Simulation summary

We ran r2SCAN meta-GGA on ZnSc2Ga2O7 (space group P-6m2) and found that its average volume per atom is 11.2 Å³ per atom.
We ran r2SCAN meta-GGA on a neutral O vacancy in Rb3IrO5 (space group Cmcm) (O-rich) and found that its energy of formation is 1.11 eV.